Computed values

| formula | system | functional | remark | result |
|---|---|---|---|---|
| clean tungsten (110) surface | reaction Si(OH)(OtBu)3 → Si(OtBu)3* + OH* (Si(OH)(OtBu)3 = tris(tert-butoxy)(hydroxy)silane) at a full inhibitor layer of (dimethylamino)trimethylsilane (bound by SiMe3(NMe2) → SiC5H14N* + ½ H2; 2.0 per nm²), simulation cell cross-section 1.48 nm² | optB88-vdW//r²SCAN+rVV10 | not checked against measurements; a product has no bond to the surface, and might desorb; other bonds change too | ΔE_rxn (separated reactants → adsorbed products) -0.85 eV |
| clean C54-TiSi2(001) surface | reaction C4H12NSi* → CH3* + C3H9NSi* at a full inhibitor layer of bis(dimethylamino)dimethylsilane (bound by SiMe2(NMe2)2 → SiC4H12N* + C2H6N*; 1.3 per nm²), simulation cell cross-section 1.57 nm² | transition-state theory on r²SCAN+rVV10 | this method missed its lab check on layers' densities and losses; the slab has a lower form; with estimated vibrations | kB T² d ln k_fwd/dT at 250 °C 0.98 eV; forward log10 A (A in s⁻¹, 250 °C) 12.9; log10 of the first-order rate constant of the forward reaction in s⁻¹ at 250 °C 3.4; log₁₀ of the forward reaction rate per surface site (s⁻¹) at 250 °C, back reaction ignored 3.4 |
| bare Cu(111) | reaction Ru(EtCp)2 → C14H17Ru* + H* (by C-H scission; Ru(EtCp)2 = bis(ethylcyclopentadienyl)ruthenium) at a full inhibitor layer of butylsilane (bound by SiH3(nBu) → SiC4H11* + ½ H2; 6.1 per nm²), less one molecule per cell,, 1.48 nm² cell | rev-vdW-DF2//r²SCAN+rVV10 | not checked against measurements; a product has no bond to the surface, and might desorb | ΔE_rxn (separated reactants → adsorbed products) 1.40 eV |
| clean ruthenium (0001) surface | reaction C11H19O2* + H2 → Hthd + H* at a full inhibitor layer of 2,2,6,6-tetramethyl-3,5-heptanedione (enol) (bound by Hthd → C11H19O2* + ½ H2; 1.9 per nm²), simulation cell cross-section 1.57 nm² | rev-vdW-DF2//r²SCAN+rVV10 | r2SCAN+rVV10 missed its lab check on layers' densities and losses; a barrierless path may exist | ΔE‡ (from the adsorbed state) 0.52 eV; transition-state energy referenced to the reactants at infinite separation 0.04 eV; largest barrier from a minimum on the path itself 0.74 eV |
| β-Si3N4(0001) with 6.0 OH and 6.0 NH per nm² | reaction O-[C4H12NSi]* + MoCl5 → O-MoCl4* + [C4H12NSi]Cl at a full inhibitor layer of bis(dimethylamino)dimethylsilane (bound by SiMe2(NMe2)2 + H* → SiC4H12N* + C2H7N; 2.0 per nm²), 1.50 nm² cell, gas at 10 Pa | transition-state theory on r²SCAN+rVV10 | not checked against measurements; an unconfirmed saddle; the slab has a lower form; with estimated vibrations | log10 A (s⁻¹), reaction from the adsorbed state, 400 °C 12.2; log k (base 10, k in s⁻¹) for the surface reaction from the adsorbed state at 400 °C -14.3 |
| methyl-terminated amorphous SiO2 with residual OH (2.8 Si-CH3 and 1.4 OH per nm²), a model of SiOCH | bis(N,N'-diisopropylacetamidinato)manganese adsorbed on a full inhibitor layer of (dimethylamino)trimethylsilane (bound by SiMe3(NMe2) + H* → SiC3H9* + C2H7N; 0.7 per nm²), simulation cell cross-section 1.45 nm² | HSE06-D3(BJ)//r²SCAN+rVV10 | not checked against measurements; one patch of a glass that a learned potential made; the slab may have a lower form | molecular adsorption energy, E(surface + molecule) − E(surface) − E(molecule) -1.12 eV |
| disordered RuO2 layer on Ru(0001), with 3.8 OH per nm² (a model of ruthenium's native oxide), carrying the product of O-H* + MoO2Br2 → O-MoO2Br* + HBr | reaction MoO2Br* + H2 → MoHOBr(OH)*, cell footprint 1.57 nm², gas pressure set to 10 Pa | transition-state theory on r²SCAN+rVV10 | not checked against measurements; one patch of a glass that a learned potential made; the product can fall back, so it assumes a further step that takes 1 s; with estimated vibrations | log10 of the site-normalized net reaction rate in s⁻¹ at 150 °C, with competing channels neglected -15.2; log10 of the site-normalized net reaction rate in s⁻¹ at 250 °C, with competing channels neglected -14.5; log10 of the site-normalized net reaction rate in s⁻¹ at 350 °C, with competing channels neglected -14.1; log10 of the site-normalized net reaction rate in s⁻¹ at 450 °C, with competing channels neglected -13.8 |
| bare amorphous HfO2 | reaction Ru(tmm)(CO)3 → RuC7H6O3* (in which its C bonds to the surface's O; Ru(tmm)(CO)3 = tricarbonyl(trimethylenemethane)ruthenium), 1.19 nm² cell, gas at 10 Pa | transition-state theory on optB88-vdW//r²SCAN+rVV10 | r2SCAN+rVV10 missed its lab check on sticking probabilities; one patch of a glass that a learned potential made; the adsorbed molecule has a nearly broken bond; the product can fall back, so it assumes a further step that takes 1 s | log10 of the site-normalized net reaction rate in s⁻¹ at 150 °C, with competing channels neglected -1.6; log10 of the site-normalized net reaction rate in s⁻¹ at 250 °C, with competing channels neglected -4.2; log10 of the site-normalized net reaction rate in s⁻¹ at 350 °C, with competing channels neglected -6.0; log10 of the site-normalized net reaction rate in s⁻¹ at 450 °C, with competing channels neglected -7.3 |
| Si0.5Ge0.5(100)-(2×1) slab with one Cl adsorbed on each atom of the surface dimers | reaction Cl* + SiH3Cl → H* + SiH2Cl2, simulation cell cross-section 1.22 nm² | rev-vdW-DF2//r²SCAN+rVV10 | not checked against measurements; one random arrangement of the alloy | ΔE_rxn (separated reactants → adsorbed products) -0.08 eV; overall reaction energy, separated reactants to separated products -0.08 eV; E_des of the gaseous product 0.00 eV |
| amorphous MoO3 with an OH density of 4.1 nm⁻², as a model of native Mo oxide | (1-ethyl-1,4-cyclohexadiene)(ethylbenzene)ruthenium adsorbed, simulation cell cross-section 1.46 nm² | transition-state theory on rev-vdW-DF2//r²SCAN+rVV10 | not checked against measurements; one patch of a glass that a learned potential made | Arrhenius activation energy Ea,des for desorption of the intact molecule, T = 250 °C 1.64 eV; common logarithm of k_des in s⁻¹ for the molecularly adsorbed species leaving intact at 150 °C -0.7; common logarithm of k_des in s⁻¹ for the molecularly adsorbed species leaving intact at 250 °C 3.1; common logarithm of k_des in s⁻¹ for the molecularly adsorbed species leaving intact at 350 °C 5.6; common logarithm of k_des in s⁻¹ for the molecularly adsorbed species leaving intact at 450 °C 7.4 |
| amorphous Al2O3 with 7.2 OH/nm² | reaction O-H* + MoCl5 → O-MoCl4* + HCl at a full inhibitor layer of octylphosphonic acid (bound by OctPO3H2 → OctPO3H2*; 4.5 per nm²), less one molecule per cell,, simulation cell cross-section 1.11 nm² | optB88-vdW//r²SCAN+rVV10 | not checked against measurements; a product has no bond to the surface, and might desorb; a surface atom is drawn up, over an unknown barrier; one patch of a glass that a learned potential made; the reference layer relaxed to a lower form; the slab has a lower form | overall reaction energy, separated reactants to separated products -0.83 eV |
| amorphous Si2N2O slab bearing NH2 (1.7 nm⁻²), OH (3.4 nm⁻²) and NH (3.4 nm⁻²) | reaction N-H* + Ru(EtCp)2 → N-Ru(EtCp)* + EtCpH (Ru(EtCp)2 = bis(ethylcyclopentadienyl)ruthenium) at a full inhibitor layer of (dimethylamino)trimethylsilane (bound by SiMe3(NMe2) + H* → SiC3H9* + C2H7N; 2.5 per nm²), cell footprint 1.18 nm², gas pressure set to 10 Pa | transition-state theory on rev-vdW-DF2//r²SCAN+rVV10 | not checked against measurements; a higher saddle may lie on the way; from a constrained structure, not a true saddle; its edge-sharing tetrahedra may be unusually reactive; one patch of a glass that a learned potential made; the slab has a lower form; with estimated vibrations | Ea(from adsorbed state, 250 °C) in the Arrhenius rate law 3.41 eV; log k (base 10, k in s⁻¹) for the surface reaction from the adsorbed state at 250 °C -20.0; base-10 logarithm of the reverse rate coefficient in s⁻¹ at 250 °C 10.3; log10 of the reaction probability at 250 °C -33.6 |
| (0001) surface of wurtzite CoO bearing 5.7 bridging OH groups per square nanometre, representing cobalt native oxide | reaction O-[C3H9Si]* + HfCl4 → O-HfCl3* + [C3H9Si]Cl at a full inhibitor layer of (dimethylamino)trimethylsilane (bound by SiMe3(NMe2) + H* → SiC3H9* + C2H7N; 2.8 per nm²), less one molecule per cell,, simulation cell cross-section 1.40 nm² | rev-vdW-DF2//r²SCAN+rVV10 | not checked against measurements; this method nearly closes the oxide's gap | ΔE_rxn (separated reactants → adsorbed products) -1.93 eV; overall reaction energy, separated reactants to separated products -1.49 eV |
| clean molybdenum (110) surface | Mo(CO)6 adsorbed on a full inhibitor layer of 3-hexyne (bound by hexyne → C6H9* + ½ H2; 3.3 per nm²), less one molecule per cell,, cell footprint 1.54 nm², gas pressure set to 10 Pa | transition-state theory on r²SCAN+rVV10 | not checked against measurements; with estimated vibrations | log10 of the equilibrium fractional coverage of the molecular (non-dissociated) precursor state at 250 °C, ignoring its reactions -10.4 |
| Si(100)-(2×1), with one NH2 and one H on each dimer, and every NH2 on the same side of the row | (cyclopentadienyl)tris(dimethylamido)hafnium adsorbed, 1.18 nm² cell | r²SCAN+rVV10 | - | supercell dipole moment change due to adsorption, positive when the positive end points to the vacuum 0.27 e Å; ΔZPE for adsorption 0.04 eV; ΔS_ads^harm at 250 °C, 1 bar -219 J/(mol K) |
| clean cobalt (0001) surface | reaction C5H14NSi* + H2O → SiMe3(NMe2) + OH* at a full inhibitor layer of (dimethylamino)trimethylsilane (bound by SiMe3(NMe2) → SiC5H14N* + ½ H2; 2.0 per nm²), cell footprint 1.47 nm², gas pressure set to 10 Pa | transition-state theory on optB88-vdW//r²SCAN+rVV10 | r2SCAN+rVV10 missed its lab check on layers' densities and losses | Ea(from adsorbed state, 250 °C) in the Arrhenius rate law 0.68 eV; log k (base 10, k in s⁻¹) for the surface reaction from the adsorbed state at 250 °C 5.3; base-10 logarithm of the reverse rate coefficient in s⁻¹ at 250 °C 1.0; Arrhenius-form activation energy for release of the gaseous product from the surface at 250 °C 0.91 eV; decadic logarithm of the rate constant for release of the gaseous product from the surface in s⁻¹ at 250 °C 8.6; log10 of the reaction probability at 250 °C -5.9 |
| bare TiC(100) | reaction Mo(CO)6 → Mo(CO)5* + CO*, 1.21 nm² cell | r²SCAN+rVV10 | the saddle may be that of another motion | Bader charge on the reacting Ti atom in the transition state 1.75 e; Bader charge on the reacting Mo atom in the transition state 1.30 e |
| model native oxide of W: a-WO3, 4.1 OH nm⁻² | reaction O-H* + MoCl5 → O-MoCl4* + HCl at a full inhibitor layer of ethanol (bound by EtOH + OH* → C2H5O* + H2O; 3.4 per nm²), less one molecule per cell,, cell footprint 1.46 nm², gas pressure set to 10 Pa | transition-state theory on r²SCAN+rVV10 | not checked against measurements; a lower path may exist; from a constrained structure, not a true saddle; one patch of a glass that a learned potential made; the products lie above the transition state; with estimated vibrations | log10 of the site-normalized net reaction rate in s⁻¹ at 250 °C, with competing channels neglected -4.2; log10 of the site-normalized net reaction rate in s⁻¹ at 400 °C, with competing channels neglected -2.7; log10 of the site-normalized net reaction rate in s⁻¹ at 550 °C, with competing channels neglected -1.9 |
| bare TiC(100) versus methylated amorphous SiO2 (a model of SiOCH), with 2.8 Si-CH3 and 1.4 OH per nm² | initial uptake of tricarbonyl(2,3-dimethylbutadiene)ruthenium with no inhibitor, precursor pressure of 10 Pa | transition-state theory on rev-vdW-DF2//r²SCAN+rVV10 (no better than guessing on published processes) | this method missed its lab check on sticking probabilities; first steps on ideal surfaces, not a film's selectivity; one patch of a glass that a learned potential made; the slab may have a lower form; this approach missed its lab check on selectivity; uptake on SiOCH may be too low; uptake on TiC(100) may be too high | log₁₀ of the uptake-rate ratio of TiC(100) to SiOCH at 150 °C 14.3 |
| hydroxylated wurtzite ZnO(0001), with 5.6 bridging OH per nm² | reaction MoO2Cl2 → MoO2Cl* + Cl* at a full inhibitor layer of (dimethylamino)trimethylsilane (bound by SiMe3(NMe2) + H* → SiC3H9* + C2H7N; 2.8 per nm²), 1.44 nm² cell | r²SCAN+rVV10 | not checked against measurements; a product has no bond to the surface, and might desorb; a surface atom is drawn up, over an unknown barrier; the polar slab has an unscreened field | ΔE_rxn (separated reactants → adsorbed products) -0.72 eV |
| bare TiN(100) | reaction NiCp2 → Ni(C5H5)* + C5H5* (NiCp2 = bis(cyclopentadienyl)nickel) at a full inhibitor layer of aniline (bound by aniline → C6H6N* + ½ H2; 4.5 per nm²), 1.78 nm² cell, gas at 10 Pa | transition-state theory on optB88-vdW//r²SCAN+rVV10 | not checked against measurements; from a constrained structure, not a true saddle; its electronic state is in doubt; with estimated vibrations | log k (base 10, k in s⁻¹) for the surface reaction from the adsorbed state at 250 °C -62.8 |
| Cu2O(100) with 5.6 bridging OH per nm² (a model of copper's native oxide), carrying the product of O-H* + CoCp2 → O-Co(C5H5)* + CpH | reaction Co(C5H5)* + H2 → CoH(C5H5)* + H* (with that H on an atom that held the fragment), simulation cell cross-section 1.43 nm² | r²SCAN+rVV10 | the precursor's own reaction is doubtful | dTS(H–O) of the bond formed in the reaction 1.26 Å; dTS(Co–H) of the bond formed in the reaction 1.59 Å; H-H distance at the transition state, for a bond that the reaction breaks 1.04 Å; lower limit of the transition-state imaginary frequency 1097 cm⁻¹; zero-point energy of the transition state less that of the separated reactants 0.10 eV |
| bare c-TaN(100) (distorted) | MoO2Cl2 adsorbed on a full inhibitor layer of pyridine (bound by pyridine → C5H4N* + ½ H2; 5.2 per nm²), less one molecule per cell,, simulation cell cross-section 1.54 nm² | r²SCAN+rVV10 | the ideal slab's distortion is peculiar to this cell | minimum Cl(molecule)–Ta(surface) distance 2.50 Å; shortest distance from the molecule's Mo to an inhibitor's C 2.17 Å; minimum O(molecule)–Ta(surface) distance 1.83 Å; z-position of the precursor Mo relative to the top heavy atom of the undisturbed layer -0.7 Å; net Bader charge of the adsorbed molecule -1.07 e |
| GaN(0001) fully covered by OH and H2O in a 3:1 ratio, one per top Ga site | MoCl5 adsorbed, simulation cell cross-section 1.05 nm² | r²SCAN+rVV10 | not checked against measurements; a lower, reacted state exists; includes a surface proton's move; the polar slab has an unscreened field; the slab has a lower form | molecular adsorption energy, E(surface + molecule) − E(surface) − E(molecule) -1.94 eV |